| compound | system | theory | remark | ground-state intrinsic atomic orbital charge q_IAO of F [e] |
|---|---|---|---|---|
| a-Al₂O₃/(-201) β-Ga₂O₃ heterostructure | added F atom (bonded to 3 Al at 1.77 to 1.95 Å; 0.5 Å into the amorphous Al2O3 from the interface) at an O vacancy with added 2 F (charge 0; 0.9 Å into the amorphous Al2O3 from the interface) in a stack | DFT-HSE06 | one small model of the interface; the glass has partly ordered | -0.46 |